Simulation summary

| Compound | System | Method | Remark | Result |
|---|---|---|---|---|
| reaction POBr$_3$(g) + e⁻ → PBr$_3$(g) + O⁻(g) | - | r²SCAN-D4//ωB97X-D3(BJ) | not checked against measurements | thermochemical onset at 0 K 3.70 eV |
| aqueous complex formation ([Ni(H$_2$O)$_6$]^2+ + S$_2$O$_3$^2- = [Ni(S$_2$O$_3$)(H$_2$O)$_5$] + H$_2$O) | ligand, in any protonation state: thiosulfate | r²SCAN-D4/SMD//B3LYP-D4 with 12 explicit outer waters | the same calculation in ωB97M-V/SMD missed its lab check; the method's mean absolute error on like measurements is 1.9 log units | log₁₀ K$_{bind}$ (25 °C) 6.6 |